Simulation summary

reaction Rh(acac)(cod)* → Rh(cyclo[CH2CH2CHCHCH2CHCHCH])(acac)* + H* on Rh(111) precovered with 5.7 CO per nm², 1.57 nm² cell, acac: acetylacetonate, cod: 1,5-cyclooctadiene by r²SCAN+rVV10//rev-vdW-DF2 (remark: the same calculation in rev-vdW-DF2 missed its lab check on clean surfaces' barriers; the slab's lower magnetic state isn't used) -> activation energy from the adsorbed reactant 0.70 eV, ΔETS relative to the clean surface (gas-phase reference for both) -0.38 eV
loss of one H atom from adsorbed Ir(CH₂CHCH₂)₃ to the Ir(211) surface, leaving Ir(CH₂CHCH₂)₂(CH₂CHCH)* and H*, at a CH₂CHCH₂ precoverage of 2.2 per nm², slab cell with a surface area of 1.82 nm² by RPBE//rev-vdW-DF2 (remark: the reactant is unbound in this method, so this means little) -> activation energy from the adsorbed reactant 0.25 eV
reaction Ru(CH2CHCHCH2)(PhEt)* → Ru(CH2CHCHCH2)* + PhEt* on Ru(0001) precovered with 7.5 CO per nm², 1.59 nm² cell, PhEt: ethylbenzene by r²SCAN+rVV10//rev-vdW-DF2 (remark: the same calculation in rev-vdW-DF2 missed its lab check on clean surfaces' barriers; an adsorbate's ring lies on the surface, and has nearly left its metal; an adsorbed state may be short-lived) -> activation energy from the adsorbed reactant 0.48 eV
the reaction Mo((CH3)3CN)2(N(CH3)2)2* → Mo((CH3)3CN)2(N(CH3)2)* + N(CH3)2* on Mo(110) precovered with 24.0 B per nm², 1.75 nm² cell by rev-vdW-DF2 (remark: this method missed its lab check on clean surfaces' barriers; the search may have missed a lower arrangement of the layer) -> activation energy from the adsorbed reactant 0.32 eV, ETS relative to the gas-phase reactant -3.96 eV, ΔETS relative to the clean surface (gas-phase reference for both) 0.01 eV
reaction Al(CH3CH(CH2)CH3)3I* → Al(CH3CH(CH2)CH3)2I* + CH3CH(CH2)CH3* on Al/Cu-terminated θ-CuAl2(101) by optB88-vdW//rev-vdW-DF2 (remark: the same calculation in rev-vdW-DF2 missed its lab check; an earlier saddle may be higher; only an estimate, as no saddle converged) -> activation energy from the adsorbed reactant 0.35 eV